compound & symmetry & case & functional & remark & result \\
\hline
TiCl$_{4}$(ads) → TiCl$_{3}$(ads) + Cl(ads) on C54-TiSi$_{2}$(131) (Si/Ti termination, a < b < c) & - & - & r²SCAN+rVV10//rev-vdW-DF2 & this method puts whole depositions too far uphill & reaction energy with each species adsorbed separately -1.05 eV \\
ZnO (zinc oxide) & - & P replacing O (P$_{O}$), defect conc. 1E20/cm³, zero charge, 1 unpaired e⁻, directional avg. & HSE06 (partly with r²SCAN force constants) + T-matrix and Boltzmann transport & the same calculation in r2SCAN missed its lab check; leaves out scattering by the defect's spin or reorientation; the change in the bonds probably reaches beyond the atoms calculated & κ$_{L}$ at 200 K 41.3 W/(m·K); κ$_{L}$ at 400 K 22.7 W/(m·K); κ$_{L}$ at 600 K 15.6 W/(m·K) \\
2H-tungsten disulfide & No. 194 & C–H complex (C$_{S}$–H$_{i}$), 2H polytype, at the measured lattice, charge -1, atom: S with 3 W at 2.40 Å and 1 C at 2.77 Å, 2.8 Å from the defect & r²SCAN ΔSCF & such values missed their lab check, which had only other elements & E$_{B}$(S 2p) − E$_{B}$(S 2p, perfect crystal) -0.57 eV; initial-state contribution to the S 2p core-level shift relative to the perfect crystal -0.58 eV; final-state contribution to the S 2p core-level shift relative to the perfect crystal 0.01 eV \\
normal-density SiO$_{2}$ continuous random network generated by bond switching & - & reaction Si-O + H2O → Si-OH + H-O of one molecule with one Si-O bond, attack on Si bonded to 4 O, cleaving one 1.64 Å bond to O that bridges 2 Si at 143°, site chosen for low product energy & PBE0-D3(BJ) on r²SCAN+rVV10 geometries & the glass is a bond-switching model & calculated E$_{g}$ (Γ point, unreacted cell without the molecule) 8.31 eV; calculated cell bandgap at the Γ point with the molecule adjacent, prior to reaction 7.70 eV; calculated zone-center band gap of the transition-state supercell 8.00 eV; calculated zone-centre energy gap of the cell at the product geometry 8.04 eV \\
gaseous IrI4 & - & name: iridium tetraiodide & ωB97M-V without VV10//ωB97X-D3(BJ) & - & permanent dipole moment (PDM) 0.31 D \\
gas-phase dissociative ionization e⁻ + Zr(NMe2)4 → Zr(NMe2)3⁺ + NMe2 + 2 e⁻ & - & - & B2GP-PLYP-D3(BJ)//ωB97X-D3(BJ) & not checked against measurements & 0 K thermochemical threshold energy 8.94 eV \\
gaseous ZrCl(OH)2⁻ & - & anion of: chlorodihydroxozirconium & ωB97M-V//ωB97X-D3(BJ) & - & lowest-energy spin multiplicity 1 \\
m-HfO$_{2}$ (-111) slab in vacuum (P21/c, 6 cation layers) & - & clean surfaces, 1 Be substituting for Hf and 1 O vacancy per 44 Å² cell, dopants in the surface cation layer & r²SCAN on r²SCAN+rVV10 geometries & not checked against measurements & solution energy (taking up wurtzite BeO and giving off monoclinic HfO2) 1.071 eV per Be; dopant-induced shift in the vacuum-level step ΔE$_{vac}$ (dopant side minus far side) 0.32 eV \\
gaseous SnCl2(NMe2)⁺ & - & singlet, cation of: dichloro(dimethylamido)tin & ωB97X-D3(BJ) & - & Sn–Cl distance (center to ligand) 2.230 angstrom; d(Sn–N) 1.913 angstrom; angle Cl-Sn-Cl 118 degrees; angle Cl-Sn-N 121 degrees \\
RhAl (rhodium aluminide) & No. 221 & Rh vacancy (V$_{Rh}$) & PBEsol + dilute-defect thermodynamics with r²SCAN vibrations & the same calculation in r2SCAN missed its lab check on diffusion in compounds & log₁₀ of the thermal-equilibrium defect concentration per lattice site at 400 °C at exact stoichiometry -8.4; log₁₀ of the thermal-equilibrium defect concentration per lattice site at 400 °C for an 0.2 at.% Al excess -2.4; log₁₀ of the thermal-equilibrium defect concentration per lattice site at 400 °C for an 0.2 at.% Rh excess -14.3 \\
surface reaction SiH$_{2}$Cl_ads → SiHCl_ads + H_ads on single-crystal Ni(111) & - & - & optB88-vdW//rev-vdW-DF2 & the same calculation in rev-vdW-DF2 missed its lab check & transition-state energy relative to the adsorbed reactant 0.11 eV \\
aqueous equilibrium [Zn(H2O)6]²⁺ + P2O7⁴⁻ ⇌ [Zn(P2O7)(H2O)4]²⁻ + 2 H2O & - & ligand, in any protonation state: pyrophosphate & r²SCAN-D4/SMD//B3LYP-D4 with 12 explicit outer waters & the same calculation in ωB97M-V/SMD missed its lab check; the method's mean absolute error on like measurements is 1.9 log units & common logarithm of the equilibrium binding constant at 25 °C 12.4 \\